DFT results

orthorhombic beryllium hafnium nitride (BeHf<sub>6</sub>N<sub>4</sub>) (space group #63) | DFT-r2SCAN | shear modulus μ 132 GPa | elastic modulus 328 GPa
chalcopyrite beryllium silicon nitride | DFT-r2SCAN | shear modulus μ 188 GPa | elastic modulus 447 GPa
hexagonal chromium nitride (Cr<sub>5</sub>N<sub>6</sub>) (space group #193) | DFT-r2SCAN | shear modulus μ 186 GPa | elastic modulus 449 GPa
tetragonal ThSiSe (space group #139) | r2SCAN+rVV10 | shear modulus μ 60 GPa | elastic modulus 151 GPa
orthorhombic magnesium iron titanium oxide (MgFeTi<sub>4</sub>O<sub>10</sub>) (space group #38) | r2SCAN+U | shear modulus μ 72 GPa | elastic modulus 191 GPa
orthorhombic strontium nickel copper phosphide (Sr<sub>3</sub>Ni<sub>4</sub>Cu<sub>2</sub>P<sub>6</sub>) (space group #71) | DFT-r2SCAN | shear modulus μ 48 GPa | elastic modulus 122 GPa
Ca5Ir3O12 (space group P-62m) | DFT-r2SCAN | shear modulus μ 72 GPa | elastic modulus 183 GPa
hexagonal thorium silicide (Th<sub>2</sub>Si<sub>3</sub>) (space group #191) | DFT-r2SCAN | shear modulus μ 66 GPa | elastic modulus 162 GPa
rhombohedral barium lanthanum oxide (Ba<sub>3</sub>La<sub>4</sub>O<sub>9</sub>) (space group #146) | DFT-r2SCAN | shear modulus μ 31 GPa | elastic modulus 84 GPa
orthorhombic Sr-Pd-In compound SrPdIn (space group #62) | DFT-PBEsol | shear modulus μ 25 GPa | elastic modulus 65 GPa
tetragonal Fe-Rh-Ga compound FeRh<sub>5</sub>Ga<sub>4</sub> (space group #123) | DFT-r2SCAN | shear modulus μ 82 GPa | elastic modulus 218 GPa
orthorhombic lithium iron tungsten oxide (Li<sub>2</sub>Fe<sub>2</sub>W<sub>3</sub>O<sub>12</sub>) (space group #60) | DFT-r2SCAN | shear modulus μ 23 GPa | elastic modulus 61 GPa
cubic barium niobium oxide (Ba<sub>3</sub>Nb<sub>4</sub>O<sub>12</sub>) (space group #229) | r2SCAN+rVV10 | shear modulus μ 117 GPa | elastic modulus 292 GPa
Ba3GeCl2 (space group C2/m) | r2SCAN+rVV10 | shear modulus μ 15 GPa | elastic modulus 37 GPa
tetragonal Cu-Zn-In compound Cu<sub>15</sub>Zn<sub>4</sub>In (space group #123) | DFT-r2SCAN | shear modulus μ 48 GPa | elastic modulus 129 GPa
trigonal titanium niobium tin carbide (Ti<sub>3</sub>NbSn<sub>2</sub>C<sub>2</sub>) (space group #156) | r2SCAN+rVV10 | shear modulus μ 96 GPa | elastic modulus 241 GPa
Hg-1212 (Hg-1212) | DFT-r2SCAN | shear modulus μ 34 GPa | elastic modulus 90 GPa
cubic potassium uranium oxide (KUO<sub>3</sub>) (space group #221) | DFT-r2SCAN | shear modulus μ 72 GPa | elastic modulus 185 GPa
tetragonal cadmium beryllium telluride (CdBe<sub>4</sub>Te<sub>5</sub>) (space group #82) | DFT-r2SCAN | shear modulus μ 34 GPa | elastic modulus 84 GPa
monoclinic copper magnesium fluoride (CuMgF<sub>5</sub>) (space group #15) | DFT-r2SCAN | shear modulus μ 34 GPa | elastic modulus 91 GPa
orthorhombic copper vanadium oxide (Cu<sub>3</sub>VO<sub>6</sub>) (space group #36) | r2SCAN+U | shear modulus μ 32 GPa | elastic modulus 82 GPa
cubic barium hafnium titanium oxide (Ba<sub>2</sub>HfTiO<sub>6</sub>) (space group #225) | DFT-r2SCAN | shear modulus μ 112 GPa | elastic modulus 277 GPa
hexagonal MoN<sub>2</sub> (molybdenum dinitride) (space group #187) | DFT-r2SCAN | shear modulus μ 218 GPa | elastic modulus 541 GPa
gamma titanium aluminide | DFT-PBEsol | shear modulus μ 72 GPa | elastic modulus 180 GPa; vs expt.: TiAl (L1_0, P4/mmm): Young's modulus = 173 GPa (298 K); TiAl (γ, P4/mmm): shear modulus = 75.7 GPa (298 K)